Simulation summary

trigonal Eu1 Mn2 P2 (P-3m1); r2SCAN; lowest zone-centre optic mode frequency (negative when imaginary) 121.1 cm⁻¹
CdHg4SSe4 (I-4m2); PBEsol; lowest zone-centre optic mode frequency (negative when imaginary) 19.55 cm⁻¹
Heusler TiPd2Sn (Fm-3m); BEEF-vdW; lowest zone-centre optic mode frequency (negative when imaginary) 93.32 cm⁻¹
tetragonal Nb1 Pt4 W3 (I4/mmm); PBEsol; lowest zone-centre optic mode frequency (negative when imaginary) 72.83 cm⁻¹